Relaxed structures from a DFT study of these cases:
- an O vacancy with added N near the interface of monoclinic HfO2(001) on amorphous SiO2
- an O vacancy near the interface of monoclinic HfO2(001) on amorphous SiO2

They can include metastable forms and reference structures, such as a clean host or a free molecule. Learned potentials proposed many of the starting structures, and made any amorphous part.

A periodic cell (Hf50NO177Si39, charge +2, net moment 1 μB), relaxed in HSE06:
267
Lattice="11.4649 0 0 0.1224 11.5557 0 0 0 26.6217" pbc="T T T"
O 0.531 4.082 0.04
O 10.486 1.837 0.096
O 2.886 8.646 0.078
O 7.949 8.849 0.11
O 3.445 11.325 0.094
O 1.198 6.738 0.218
O 6.13 4.152 0.301
O 2.78 2.298 0.511
O 9.638 5.29 0.534
O 0.594 9.304 0.5
O 7.45 0.269 0.605
Hf 5.688 11.405 0.637
O 5.481 7.027 0.722
Hf 3.573 6.788 0.894
Hf 10.004 9.015 0.956
Hf 0.778 2.234 1.198
Hf 7.74 4.495 1.224
Hf 9.119 0.791 1.384
Hf 4.701 3.195 1.366
Hf 2.397 10.097 1.534
Hf 0.126 5.588 1.565
Hf 6.824 8.007 1.662
O 1.185 0.314 1.78
O 8.29 2.689 1.808
O 3.608 4.924 1.765
O 5.851 9.745 1.894
O 10.629 7.357 2.013
O 5.458 1.463 2.363
O 10.116 10.697 2.401
O 0.9 3.776 2.533
O 7.737 6.173 2.457
O 3.27 8.355 2.56
O 10.813 1.748 2.73
O 8.611 8.669 2.735
O 6.292 4.034 2.815
O 3.834 10.961 2.791
O 1.638 6.264 2.853
O 3.522 2.853 3.218
O 10.316 5.113 3.227
O 8.119 0.548 3.274
O 1.23 9.733 3.263
O 5.861 7.574 3.468
Hf 7.121 2.286 3.648
Hf 0.324 11.55 3.63
Hf 2.614 4.622 3.676
Hf 9.491 6.961 3.694
Hf 4.819 9.345 3.725
Hf 3.954 1.054 4.008
Hf 10.856 3.352 4.123
Hf 6.305 5.697 4.148
Hf 1.752 7.933 4.108
Hf 8.652 10.305 4.086
O 1.921 0.787 4.418
O 8.847 3.028 4.494
O 4.313 5.383 4.501
O 6.646 9.995 4.492
O 11.211 7.556 4.582
O 5.842 1.309 5.033
O 1.29 3.634 5.101
O 8.198 5.923 5.113
O 10.525 10.544 5.051
O 3.622 8.25 5.157
O 11.132 1.454 5.336
O 4.364 10.718 5.348
O 6.586 3.775 5.365
O 2.055 6.074 5.434
O 8.944 8.374 5.413
O 3.575 2.061 5.897
O 10.49 4.383 5.946
O 1.346 8.981 5.916
O 8.266 11.312 5.929
O 5.951 6.636 6.043
Hf 1.575 1.741 6.261
Hf 8.484 4.048 6.277
Hf 10.851 8.618 6.335
Hf 6.269 10.964 6.28
Hf 3.922 6.371 6.357
Hf 9.9 0.398 6.686
Hf 5.294 2.758 6.676
Hf 3.088 9.666 6.723
Hf 0.763 5.06 6.767
Hf 7.688 7.353 6.786
O 8.966 2.218 7.132
O 2.119 11.454 7.057
O 4.392 4.567 7.178
O 6.759 9.154 7.194
O 11.29 6.85 7.257
O 6.184 1.067 7.659
O 1.641 3.368 7.725
O 10.846 10.274 7.657
O 8.553 5.644 7.752
O 3.985 7.975 7.768
O 0.078 1.292 7.949
O 7.014 3.609 7.935
O 4.773 10.52 7.919
O 2.431 5.928 8.056
O 9.332 8.169 8.121
O 4.266 2.46 8.531
O 1.971 9.303 8.501
O 8.77 0.035 8.562
O 11.119 4.697 8.619
O 6.63 7.006 8.709
Hf 7.912 1.854 8.842
Hf 5.634 8.791 8.934
Hf 1.041 11.109 8.863
Hf 3.332 4.237 8.977
Hf 10.231 6.487 9.062
Hf 4.626 0.617 9.237
Hf 7.089 5.128 9.296
Hf 0.172 2.886 9.358
Hf 2.441 7.569 9.425
Hf 9.331 9.802 9.4
O 2.669 0.252 9.668
O 9.625 2.438 9.866
O 5.135 4.944 9.928
O 0.477 7.137 9.943
O 7.355 9.411 9.939
O 6.559 0.817 10.245
O 11.185 10.137 10.219
O 2.018 3.168 10.311
O 8.868 5.404 10.425
O 4.33 7.768 10.385
O 0.433 0.984 10.543
O 7.322 3.272 10.467
O 5.074 10.263 10.469
O 2.831 5.585 10.637
O 9.659 7.892 10.908
O 4.322 1.619 11.049
O 2.058 8.895 11.109
O 11.244 3.905 11.245
O 8.905 10.863 11.249
Hf 6.928 10.75 11.436
Hf 2.3 1.196 11.524
Hf 9.227 3.6 11.547
Hf 4.641 6.022 11.68
Hf 6.08 2.332 11.786
Hf 0.138 8.264 11.759
O 6.58 7.217 11.87
Hf 3.802 9.473 11.887
Hf 10.729 11.526 11.853
Hf 1.583 4.562 12.022
N 6.756 5.882 12.041
O 3.12 11.182 12.398
Hf 8.682 6.813 12.454
O 1.471 6.854 12.534
O 4.94 3.809 12.572
O 10.976 9.836 12.739
O 7.156 0.798 12.825
O 9.611 1.676 12.771
O 2.518 2.848 12.844
O 7.64 3.166 12.997
O 3.936 7.768 13.033
O 5.611 10.428 13.039
O 0.72 0.621 13.084
O 9.445 4.958 13.108
O 3.293 5.432 13.265
O 10.615 7.019 13.3
O 4.744 1.508 13.618
Si 8.225 1.785 13.631
Si 3.953 2.992 13.598
Si 2.672 6.895 13.614
O 0.572 4.7 13.7
Si 10.719 5.512 14.023
O 1.604 9.79 14.237
Si 5.221 11.52 14.217
O 8.163 7.34 14.261
Si 0.907 11.291 14.435
O 3.79 3.441 15.086
O 2.211 7.383 15.079
O 4.052 10.836 15.056
O 10.877 11.122 15.069
O 8.172 1.746 15.24
O 6.215 0.211 15.334
O 1.701 0.426 15.586
O 10.446 5.296 15.586
Si 1.582 8.807 15.55
O 8.964 9.343 15.703
Si 8.306 7.852 15.789
O 11.503 8.728 15.981
Si 10.409 9.935 16.085
Si 6.88 1.38 16.223
Si 3.005 11.081 16.258
O 5.938 2.696 16.392
O 6.835 7.871 16.412
Si 4.551 3.55 16.503
O 4.744 5.13 16.732
O 2.449 9.602 16.668
O 9.155 6.986 16.878
Si 10.321 5.89 17.095
O 3.514 0.322 17.489
O 0.244 6.585 17.533
O 3.507 2.959 17.564
O 4.627 7.685 17.619
O 10.4 10.54 17.555
O 7.203 0.777 17.677
Si 6.121 8.312 17.784
Si 4.248 6.13 17.915
O 6.335 9.9 17.862
O 2.677 6.002 18.163
O 10.041 4.782 18.27
Si 3.101 1.63 18.374
O 1.529 1.551 18.696
Si 7.051 11.078 18.708
Si 1.261 6.43 18.781
Si 10.107 10.664 19.131
O 5.076 5.625 19.2
O 6.701 7.688 19.171
O 8.497 10.691 19.335
O 10.71 0.446 19.641
O 1.397 7.811 19.58
O 4.002 1.666 19.689
Si 10.768 4.445 19.722
O 0.672 5.303 19.768
Si 0.442 1.491 19.906
O 11.167 2.911 19.949
O 10.785 9.417 19.91
O 5.986 11.361 19.88
Si 6.197 6.419 20.039
O 7.445 5.461 20.335
Si 0.772 8.972 20.487
O 1.839 10.198 20.47
Si 4.861 0.761 20.703
O 9.839 4.841 20.983
O 1.262 1.068 21.26
O 5.476 6.806 21.446
O 5.882 1.709 21.499
Si 8.364 5.004 21.581
Si 2.24 11.275 21.625
O 3.853 11.543 21.601
O 5.249 4.184 21.966
O 0.592 8.502 22.031
O 7.772 3.59 22.166
Si 6.272 2.994 22.366
Si 5.044 5.689 22.533
O 8.319 6.178 22.721
O 1.738 10.622 23.046
O 3.548 5.805 23.068
Si 0.771 9.338 23.4
O 5.996 5.835 23.835
O 6.056 2.467 23.894
Si 7.392 6.59 23.995
O 10.797 9.803 23.954
O 10.137 0.691 24.324
O 1.698 4.689 24.345
O 7.126 8.153 24.261
O 11.239 2.978 24.406
Si 3.216 5.164 24.521
O 8.293 10.4 24.489
O 3.523 1.419 24.58
O 1.344 8.395 24.585
O 10.695 5.487 24.759
Si 9.819 10.755 24.789
Si 4.799 2.423 24.88
O 4.123 3.876 24.921
Si 0.329 4.354 25.048
Si 11.089 1.61 25.195
O 8.126 6.012 25.332
Si 7.287 9.404 25.281
O 1.124 1.086 25.692
O 3.455 6.21 25.676
O 5.953 10.184 25.707
Si 9.673 6.196 25.777
Si 2.763 1.095 25.973
O 10.14 7.699 26.021
Si 1.388 8.211 26.178
O 5.197 1.822 26.359
O 9.975 10.761 26.415

A periodic cell (Hf50NO177Si39, charge +1), relaxed in HSE06:
267
Lattice="11.4649 0 0 0.1224 11.5557 0 0 0 26.6217" pbc="T T T"
O 10.492 1.835 0.106
O 0.53 4.083 0.05
O 2.88 8.648 0.085
O 7.946 8.844 0.111
O 3.45 11.328 0.097
O 1.187 6.739 0.216
O 6.145 4.154 0.31
O 2.781 2.301 0.518
O 9.636 5.295 0.531
O 0.59 9.307 0.51
O 7.454 0.268 0.614
O 5.464 7.029 0.744
Hf 5.689 11.408 0.662
Hf 3.556 6.789 0.924
Hf 10.001 9.017 0.969
Hf 0.781 2.235 1.215
Hf 7.75 4.492 1.242
Hf 9.121 0.792 1.401
Hf 4.715 3.197 1.383
Hf 2.401 10.101 1.545
Hf 0.126 5.589 1.577
Hf 6.822 8.003 1.673
O 1.189 0.317 1.784
O 8.302 2.689 1.819
O 3.611 4.915 1.764
O 5.856 9.745 1.897
O 10.625 7.355 2.012
O 5.464 1.458 2.367
O 10.121 10.696 2.404
O 0.902 3.779 2.541
O 7.739 6.173 2.462
O 3.276 8.359 2.564
O 10.817 1.748 2.74
O 8.613 8.671 2.735
O 6.298 4.028 2.824
O 1.657 6.271 2.835
O 3.844 10.963 2.791
O 3.533 2.856 3.227
O 10.318 5.115 3.231
O 8.128 0.553 3.283
O 1.237 9.737 3.268
O 5.873 7.582 3.481
Hf 0.329 11.554 3.646
Hf 7.133 2.291 3.673
Hf 2.616 4.624 3.687
Hf 9.49 6.966 3.707
Hf 4.827 9.35 3.739
Hf 3.962 1.056 4.024
Hf 10.851 3.353 4.146
Hf 1.758 7.935 4.119
Hf 8.657 10.305 4.099
Hf 6.309 5.697 4.163
O 1.928 0.787 4.417
O 8.847 3.033 4.511
O 4.316 5.394 4.487
O 6.65 10.01 4.487
O 11.216 7.562 4.574
O 5.854 1.317 5.04
O 1.296 3.635 5.101
O 8.205 5.929 5.117
O 10.533 10.55 5.054
O 3.628 8.255 5.156
O 11.142 1.458 5.343
O 6.592 3.785 5.376
O 2.061 6.075 5.419
O 8.948 8.38 5.404
O 4.371 10.721 5.351
O 3.587 2.05 5.902
O 1.352 8.977 5.918
O 8.273 11.311 5.934
O 10.49 4.383 5.955
O 5.952 6.625 6.047
Hf 1.587 1.737 6.277
Hf 8.475 4.06 6.32
Hf 10.853 8.616 6.344
Hf 6.273 10.966 6.295
Hf 3.923 6.37 6.364
Hf 9.905 0.403 6.706
Hf 5.307 2.765 6.702
Hf 3.094 9.66 6.736
Hf 0.772 5.053 6.772
Hf 7.688 7.356 6.795
O 8.98 2.228 7.14
O 4.368 4.554 7.149
O 2.127 11.449 7.06
O 11.303 6.847 7.239
O 6.745 9.153 7.172
O 6.194 1.059 7.67
O 1.642 3.35 7.714
O 10.859 10.273 7.656
O 8.556 5.661 7.759
O 3.991 7.971 7.762
O 4.772 10.524 7.924
O 0.089 1.28 7.955
O 7.017 3.609 7.963
O 2.43 5.929 8.044
O 9.344 8.179 8.098
O 4.263 2.451 8.529
O 1.98 9.298 8.506
O 8.787 0.048 8.561
O 11.159 4.695 8.612
O 6.639 7.036 8.699
Hf 7.918 1.879 8.856
Hf 5.631 8.8 8.946
Hf 1.054 11.101 8.875
Hf 3.334 4.241 8.984
Hf 10.236 6.477 9.055
Hf 4.64 0.622 9.249
Hf 0.185 2.882 9.365
Hf 7.089 5.201 9.4
Hf 2.439 7.551 9.446
Hf 9.336 9.804 9.391
O 2.683 0.252 9.676
O 9.648 2.411 9.871
O 5.087 4.911 9.875
O 7.356 9.475 9.877
O 0.469 7.135 9.952
O 11.187 10.138 10.216
O 6.574 0.824 10.257
O 2.039 3.17 10.309
O 9.026 5.325 10.362
O 4.326 7.782 10.372
O 0.456 0.976 10.549
O 7.348 3.273 10.489
O 5.078 10.27 10.477
O 2.829 5.615 10.633
O 9.616 7.893 10.884
O 4.338 1.628 11.059
O 2.047 8.888 11.117
O 11.279 3.86 11.257
O 8.913 10.847 11.26
Hf 6.935 10.742 11.436
Hf 2.317 1.204 11.531
Hf 9.257 3.602 11.544
N 6.816 5.873 11.57
Hf 4.742 6.042 11.67
Hf 6.106 2.337 11.796
O 6.551 7.328 11.826
Hf 0.098 8.241 11.766
Hf 10.739 11.524 11.847
Hf 3.793 9.466 11.88
Hf 1.605 4.583 12.022
Hf 8.541 6.799 12.402
O 3.126 11.186 12.402
O 1.467 6.859 12.549
O 4.981 3.829 12.582
O 10.996 9.842 12.742
O 7.165 0.784 12.836
O 9.627 1.649 12.788
O 2.538 2.864 12.848
O 7.657 3.148 13.015
O 3.94 7.787 13.04
O 5.611 10.437 13.044
O 0.722 0.626 13.097
O 9.407 4.968 13.088
O 3.314 5.434 13.266
O 10.569 7.041 13.265
O 4.756 1.528 13.625
Si 8.24 1.767 13.636
Si 3.974 3.021 13.592
Si 2.689 6.895 13.603
O 0.539 4.728 13.672
Si 10.68 5.544 13.98
O 1.613 9.795 14.245
Si 5.218 11.533 14.21
O 8.113 7.236 14.272
Si 0.898 11.285 14.437
O 3.81 3.455 15.089
O 2.235 7.381 15.078
O 4.043 10.863 15.056
O 10.871 11.1 15.078
O 6.204 0.215 15.345
O 8.183 1.727 15.251
Si 1.598 8.799 15.543
O 1.678 0.422 15.604
O 10.427 5.315 15.555
O 8.97 9.279 15.641
Si 8.283 7.802 15.768
O 11.517 8.704 15.975
Si 10.399 9.887 16.058
Si 6.884 1.378 16.223
Si 2.995 11.084 16.256
O 5.954 2.703 16.406
O 6.82 7.878 16.415
Si 4.566 3.555 16.502
O 4.757 5.134 16.75
O 2.454 9.6 16.67
O 9.118 6.96 16.892
Si 10.299 5.873 17.07
O 3.499 0.322 17.497
O 0.215 6.572 17.531
O 10.341 10.466 17.541
O 3.517 2.963 17.561
O 4.612 7.69 17.626
O 7.202 0.776 17.683
Si 6.109 8.315 17.784
Si 4.231 6.136 17.916
O 6.321 9.902 17.872
O 2.657 6.003 18.146
O 10.028 4.75 18.241
Si 3.095 1.638 18.366
O 1.52 1.58 18.683
Si 7.041 11.081 18.712
Si 1.237 6.411 18.769
Si 10.088 10.636 19.115
O 5.035 5.64 19.222
O 6.683 7.69 19.176
O 8.482 10.689 19.351
O 10.713 0.423 19.582
O 1.366 7.782 19.589
O 3.983 1.673 19.691
Si 10.745 4.424 19.698
O 0.659 5.267 19.745
Si 0.424 1.479 19.88
O 11.126 2.887 19.948
O 10.767 9.406 19.921
O 5.976 11.373 19.883
Si 6.173 6.425 20.045
O 7.417 5.457 20.328
Si 0.754 8.953 20.491
O 1.829 10.173 20.465
Si 4.843 0.767 20.701
O 9.817 4.841 20.954
O 1.238 1.047 21.235
O 5.856 1.717 21.507
O 5.468 6.816 21.459
Si 8.347 5.007 21.567
Si 2.223 11.262 21.612
O 3.834 11.539 21.591
O 5.237 4.194 21.978
O 0.58 8.492 22.038
O 7.759 3.593 22.158
Si 6.258 3 22.372
Si 5.039 5.699 22.549
O 8.31 6.185 22.702
O 1.725 10.618 23.036
O 3.546 5.819 23.089
Si 0.759 9.336 23.404
O 6.001 5.842 23.84
O 6.056 2.472 23.9
O 10.785 9.806 23.948
Si 7.397 6.602 23.99
O 10.139 0.693 24.333
O 7.126 8.164 24.256
O 11.239 2.979 24.417
O 1.704 4.681 24.356
Si 3.217 5.171 24.543
O 8.288 10.407 24.495
O 3.526 1.429 24.589
O 1.338 8.403 24.592
O 10.705 5.492 24.762
Si 9.816 10.758 24.797
Si 4.803 2.43 24.894
O 4.134 3.886 24.928
Si 0.332 4.354 25.061
Si 11.093 1.61 25.208
O 8.139 6.022 25.315
Si 7.284 9.41 25.291
O 1.129 1.082 25.691
O 3.449 6.216 25.695
O 5.952 10.192 25.716
Si 9.68 6.204 25.778
Si 2.766 1.098 25.983
O 10.143 7.708 26.019
Si 1.382 8.216 26.188
O 5.203 1.828 26.368
O 9.975 10.759 26.418

A periodic cell (Hf50NO177Si39, charge +1), relaxed in HSE06:
267
Lattice="11.4649 0 0 0.1224 11.5557 0 0 0 26.6217" pbc="T T T"
O 10.484 1.836 0.109
O 0.524 4.083 0.054
O 2.876 8.647 0.089
O 7.937 8.847 0.114
O 3.441 11.325 0.098
O 1.181 6.739 0.218
O 6.135 4.151 0.313
O 2.775 2.299 0.521
O 9.633 5.295 0.539
O 0.586 9.307 0.511
O 7.448 0.26 0.633
Hf 5.681 11.407 0.663
O 5.458 7.018 0.754
Hf 3.548 6.786 0.927
Hf 9.994 9.021 0.969
Hf 0.774 2.235 1.218
Hf 7.74 4.494 1.242
Hf 9.116 0.798 1.409
Hf 4.706 3.195 1.387
Hf 2.393 10.101 1.547
Hf 0.12 5.59 1.581
Hf 6.814 8.003 1.674
O 1.181 0.317 1.786
O 8.293 2.692 1.822
O 3.601 4.913 1.766
O 5.832 9.735 1.886
O 10.622 7.359 2.014
O 5.459 1.46 2.376
O 10.114 10.699 2.407
O 0.895 3.779 2.546
O 7.734 6.173 2.465
O 3.268 8.359 2.566
O 10.811 1.752 2.743
O 8.605 8.675 2.73
O 6.289 4.029 2.827
O 1.651 6.271 2.84
O 3.835 10.968 2.791
O 3.524 2.855 3.231
O 10.315 5.119 3.235
O 8.136 0.566 3.3
O 1.232 9.739 3.274
O 5.874 7.586 3.491
Hf 0.201 0.002 3.65
Hf 7.123 2.293 3.68
Hf 2.606 4.621 3.69
Hf 9.483 6.969 3.703
Hf 4.818 9.352 3.738
Hf 3.953 1.056 4.029
Hf 10.847 3.357 4.149
Hf 1.752 7.935 4.122
Hf 8.651 10.307 4.101
Hf 6.299 5.694 4.165
O 1.919 0.799 4.42
O 8.842 3.041 4.511
O 4.305 5.386 4.492
O 6.638 10.044 4.46
O 11.209 7.557 4.58
O 5.844 1.317 5.051
O 1.288 3.64 5.111
O 8.199 5.932 5.12
O 10.529 10.557 5.056
O 3.621 8.254 5.155
O 11.132 1.469 5.346
O 4.356 10.725 5.347
O 6.586 3.777 5.386
O 2.048 6.076 5.428
O 8.939 8.387 5.387
O 3.578 2.059 5.912
O 1.342 8.974 5.922
O 10.484 4.385 5.963
O 5.941 6.594 6.045
O 8.267 11.288 5.958
Hf 1.575 1.75 6.281
Hf 8.473 4.053 6.322
Hf 10.841 8.622 6.338
Hf 6.261 10.966 6.288
Hf 3.913 6.362 6.366
Hf 9.895 0.422 6.712
Hf 5.296 2.759 6.715
Hf 3.082 9.666 6.731
Hf 0.758 5.067 6.788
Hf 7.677 7.356 6.773
O 2.108 11.454 7.043
O 8.941 2.229 7.144
O 6.671 9.112 7.081
O 4.375 4.555 7.18
O 11.292 6.858 7.259
O 6.195 1.058 7.685
O 1.637 3.371 7.734
O 10.851 10.275 7.655
O 8.556 5.653 7.774
O 3.971 7.967 7.753
O 4.761 10.528 7.92
O 0.083 1.303 7.954
O 7.007 3.631 7.979
O 2.431 5.92 8.048
O 9.332 8.181 8.068
O 1.987 9.314 8.512
O 8.85 0.099 8.583
O 4.275 2.449 8.553
O 11.112 4.709 8.63
O 6.634 7.032 8.661
Hf 7.892 1.864 8.894
Hf 5.619 8.793 8.914
Hf 1.064 11.124 8.873
Hf 3.319 4.225 8.993
Hf 10.217 6.504 9.069
Hf 4.671 0.598 9.278
Hf 7.08 5.195 9.349
Hf 0.148 2.897 9.381
Hf 2.452 7.559 9.436
Hf 9.367 9.821 9.354
O 2.684 0.273 9.662
O 7.357 9.591 9.651
O 9.608 2.466 9.879
O 5.129 4.925 9.932
O 0.485 7.12 9.932
O 11.226 10.154 10.21
O 6.59 0.753 10.302
O 2 3.184 10.32
O 4.338 7.766 10.371
O 7.3 3.28 10.522
O 8.84 5.42 10.472
O 5.088 10.228 10.479
O 0.438 0.998 10.552
O 2.803 5.605 10.632
O 9.68 7.92 10.815
O 4.317 1.629 11.055
O 2.068 8.846 11.122
O 11.218 3.902 11.254
O 8.924 10.756 11.253
Hf 2.307 1.204 11.53
Hf 6.971 10.449 11.494
Hf 9.199 3.608 11.589
Hf 4.666 5.968 11.668
Hf 0.144 8.234 11.744
Hf 6.113 2.187 11.807
N 6.565 6.775 11.796
Hf 10.739 11.497 11.841
O 6.951 8.213 11.94
Hf 3.824 9.437 11.897
Hf 1.549 4.579 12.042
O 3.072 11.149 12.344
Hf 8.573 6.965 12.405
O 5.03 3.864 12.518
O 1.468 6.811 12.552
O 11.009 9.815 12.732
O 9.623 1.625 12.767
O 2.558 2.879 12.838
O 7.195 0.654 12.857
O 7.633 3.06 13.031
O 3.929 7.721 13.028
O 0.71 0.626 13.105
O 9.32 5.001 13.1
O 5.518 10.46 13.059
O 10.595 7.037 13.232
O 3.271 5.373 13.309
O 4.794 1.577 13.586
Si 8.242 1.676 13.635
Si 4.005 3.095 13.555
Si 2.677 6.857 13.624
O 0.456 4.692 13.672
Si 10.615 5.546 13.981
Si 5.07 0.019 14.211
O 8.229 7.249 14.337
O 1.599 9.806 14.257
Si 0.868 11.289 14.448
O 3.972 10.976 15.038
O 10.825 11.093 15.049
O 3.876 3.463 15.073
O 2.214 7.381 15.08
O 8.201 1.665 15.253
O 6.162 0.227 15.365
O 10.396 5.35 15.567
Si 1.589 8.806 15.551
O 1.596 0.416 15.659
O 8.95 9.314 15.747
Si 8.311 7.81 15.83
O 11.511 8.727 16.001
Si 10.397 9.917 16.091
Si 6.896 1.367 16.23
Si 2.954 11.106 16.272
O 5.997 2.713 16.422
O 6.83 7.846 16.443
Si 4.602 3.555 16.502
O 2.473 9.595 16.663
O 4.775 5.133 16.762
O 9.145 6.99 16.974
Si 10.313 5.885 17.095
O 3.469 0.316 17.524
O 3.538 2.952 17.542
O 0.251 6.559 17.529
O 4.619 7.685 17.649
O 10.405 10.542 17.557
O 7.215 0.765 17.689
Si 6.118 8.306 17.803
Si 4.249 6.127 17.934
O 6.338 9.893 17.881
O 2.677 5.986 18.172
O 10.051 4.758 18.266
Si 3.104 1.65 18.379
O 1.533 1.619 18.716
Si 7.06 11.073 18.718
Si 1.258 6.417 18.78
Si 10.116 10.665 19.13
O 5.057 5.63 19.236
O 6.688 7.694 19.203
O 8.507 10.689 19.35
O 10.725 0.447 19.634
O 1.391 7.801 19.581
O 4.011 1.682 19.693
Si 10.761 4.443 19.728
O 0.669 5.296 19.776
Si 0.442 1.503 19.917
O 10.792 9.421 19.917
O 5.996 11.369 19.891
O 11.145 2.91 19.993
Si 6.184 6.424 20.064
O 7.428 5.46 20.351
Si 0.777 8.966 20.488
O 1.849 10.189 20.472
Si 4.866 0.77 20.704
O 9.828 4.858 20.982
O 1.265 1.062 21.264
O 5.882 1.717 21.511
O 5.47 6.812 21.475
Si 8.357 5.013 21.591
Si 2.246 11.271 21.625
O 3.856 11.547 21.598
O 5.242 4.188 21.986
O 0.598 8.5 22.035
O 7.769 3.598 22.183
Si 6.268 3 22.383
Si 5.038 5.692 22.558
O 8.311 6.189 22.728
O 1.745 10.618 23.046
O 3.543 5.811 23.092
Si 0.771 9.339 23.404
O 6.053 2.469 23.908
O 5.995 5.833 23.854
O 10.796 9.813 23.945
Si 7.386 6.6 24.007
O 10.132 0.695 24.334
O 7.11 8.162 24.267
O 11.231 2.981 24.421
O 1.695 4.685 24.361
Si 3.21 5.168 24.547
O 8.292 10.397 24.491
O 3.521 1.426 24.592
O 1.337 8.401 24.594
O 10.693 5.491 24.768
Si 9.818 10.756 24.795
Si 4.797 2.427 24.898
O 4.124 3.881 24.934
Si 0.323 4.356 25.065
Si 11.085 1.611 25.21
O 8.126 6.023 25.337
Si 7.279 9.413 25.291
O 1.121 1.083 25.693
O 3.445 6.214 25.698
O 5.951 10.204 25.711
Si 9.672 6.205 25.787
Si 2.758 1.096 25.984
O 10.134 7.709 26.022
Si 1.379 8.215 26.189
O 5.197 1.825 26.373
O 9.973 10.758 26.416
